First-principles data

antiperovskite Ca3SnO [Pm-3m] by HSE06 hybrid DFT => theoretical minimum vertical gap between the valence and conduction bands 0.38 eV, theoretical band gap including spin-orbit coupling 0.24 eV, ρ_calc 3.76 g/cm³, energy relative to competing phases -49 meV atom⁻¹
TiGeTe₄ [Cmc2₁, No. 36] by r²SCAN+D4 => theoretical minimum vertical gap between the valence and conduction bands 0.48 eV
TlSr₂OsMo₂O₁₂ [C2/c, No. 15] by HSE06 hybrid DFT => theoretical minimum vertical gap between the valence and conduction bands 0.85 eV
Na₄Mn₁₁O₂₄ [C2/m, No. 12] by r²SCAN+U => theoretical minimum vertical gap between the valence and conduction bands 1.61 eV
Cd₄MnTeSe₄ [I4̄, No. 82] by HSE06 hybrid DFT => theoretical minimum vertical gap between the valence and conduction bands 1.48 eV
MgPH [Ama2, No. 40] by HSEsol => theoretical minimum vertical gap between the valence and conduction bands 3.02 eV, ρ_calc 1.81 g/cm³, energy relative to competing phases 37 meV atom⁻¹
(CH₄)(S₈)₂ [P4̄, No. 81] by HSE06 hybrid DFT => theoretical minimum vertical gap between the valence and conduction bands 3.36 eV
Au₂TiWO₆ [C2, No. 5] by r²SCAN+U => theoretical minimum vertical gap between the valence and conduction bands 0.74 eV
InAl₂Cl₇ [C2, No. 5] by HSE06 hybrid DFT => theoretical minimum vertical gap between the valence and conduction bands 5.19 eV, theoretical band gap including spin-orbit coupling 5.00 eV
La4Si2PO8Cl [P21/m] by HSE06 hybrid DFT => theoretical minimum vertical gap between the valence and conduction bands 3.21 eV, theoretical band gap including spin-orbit coupling 3.22 eV
NbFeOsAl [F4̄3m, No. 216] by HSE06 hybrid DFT => theoretical minimum vertical gap between the valence and conduction bands 0.92 eV, theoretical band gap including spin-orbit coupling 0.85 eV
BiZnO₃ [R3, No. 146] by HSE06 hybrid DFT => theoretical minimum vertical gap between the valence and conduction bands 2.25 eV, theoretical band gap including spin-orbit coupling 1.47 eV